* beta-CdO<sub>4</sub>U (010), 14.1 Å thick film: DFT-PBEsol IP 6.81 eV
* silver tetraiodomercurate (Ag<sub>2</sub>HgI<sub>4</sub>) (space group No. 121), (101) surface plane, 22.6 Å thick film: hybrid DFT (HSE06) IP 6.59 eV
* CdPbSnTe<sub>3</sub> (100) (space group No. 44), 8.8 Å thick film: DFT (LDA) IP 4.72 eV
* HHfN (110) (space group No. 216), 5.2 Å thick film: sX-LDA IP 5.29 eV
* Cd5ZnO6 (space group C2/m), (010) surface, 4.9 Å film: HISS IP 5.26 eV
* ordered Sr<sub>0.5</sub>Ca<sub>0.5</sub>AgAs (11-20) (space group No. 164), 11.1 Å thick film: hybrid DFT (HSE06) IP 4.00 eV
* ordered MoS<sub>0.5</sub>Te<sub>1.5</sub> (space group No. 12), 2D sheet, 4-layer slab: hybrid DFT (HSE06) IP 4.68 eV
* ordered Mg<sub>0.5</sub>Zn<sub>0.5</sub>S<sub>0.5</sub>Se<sub>0.5</sub> (11-20) (space group No. 160), 4.0 Å thick film: DFT-PBEsol IP 6.23 eV